First-principles data

At the r2SCAN+rVV10 level, the (100) surface of FePt2Ni6 (C2/m) (7.7 Å film) shows a density of states within about 0.2 eV of the Fermi energy of 0.911 states/eV per atom, a spin polarization P close to the Fermi level of -67.62 % and a maximum site-projected spin moment of 3.193 μ_B.